Computed values

Task: estimate the DFT (r2SCAN) result for AlIn5La6 in Immm.
Answer: formation energy -0.59 eV per atom

Q: What does r²SCAN+rVV10 give for Pb2TlRbI6 in R3?
A: The formation energy is -0.89 eV per atom.